First-principles data

Q: What does MGGAC give for a film with its surfaces parallel to the (100) planes of HfWSi (about 10 Å thick, with Ta for the outermost Hf)?
A: The density of electronic states g(E) within roughly 0.2 eV on either side of the Fermi level is 0.601 states/eV per atom.

Q: What does DFT-LDA give for Zr2Co2Sn (100) in P4/mbm (3.5 Å film)?
A: The density of electronic states g(E) within roughly 0.2 eV on either side of the Fermi level is 1.008 states/eV per atom.

Q: What does vdW-DF give for LaZrCu (001) in Cmcm (9.9 Å film)?
A: The density of electronic states g(E) within roughly 0.2 eV on either side of the Fermi level is 1.165 states/eV per atom.

Task: estimate the DFT (PBEsol) result for InSnSb in P3m1.
Answer: density of electronic states g(E) within roughly 0.2 eV on either side of the Fermi level 0.402 states/eV per atom and Fermi-surface average of vF 8.729 10⁵ m/s

Task: estimate the r²SCAN+rVV10 result for a two-dimensional crystal of Na2TcI6 in R-3 (1 layer).
Answer: density of electronic states g(E) within roughly 0.2 eV on either side of the Fermi level 1.513 states/eV per atom

Q: What does HSE06 hybrid DFT give for Ta3W2Mo3 (010) in Immm (9.0 Å film) (remark: doubtful)?
A: The density of electronic states g(E) within roughly 0.2 eV on either side of the Fermi level is 0.440 states/eV per atom.

Q: What does HISS give for Mg6CuZn in I4/mmm?
A: The density of electronic states g(E) within roughly 0.2 eV on either side of the Fermi level is 0.310 states/eV per atom.

Task: estimate the LDA (VWN) result for Ba2AgSi (11-20) in R3m (9.1 Å film).
Answer: density of electronic states g(E) within roughly 0.2 eV on either side of the Fermi level 0.785 states/eV per atom

Task: estimate the r2SCAN meta-GGA result for a sheet of Lu2SnCl2 in P-3m1 (1 layer).
Answer: density of electronic states g(E) within roughly 0.2 eV on either side of the Fermi level 0.190 states/eV per atom

Q: What does vdW-DF3-opt2 give for a film with its surfaces parallel to the (100) planes of ScAu8Ag2 (about 14 Å thick (on the ordered crystal's own axes)) (remark: doubtful)?
A: The density of electronic states g(E) within roughly 0.2 eV on either side of the Fermi level is 0.299 states/eV per atom.

Task: estimate the HSE06 hybrid DFT result for the (100) surface of Ca2Cu2Sn in C2/c (14.1 Å film).
Answer: density of electronic states g(E) within roughly 0.2 eV on either side of the Fermi level 0.355 states/eV per atom

Task: estimate the DFT-LDA result for Ni4Cu4Zn in I4/mmm.
Answer: density of electronic states g(E) within roughly 0.2 eV on either side of the Fermi level 0.836 states/eV per atom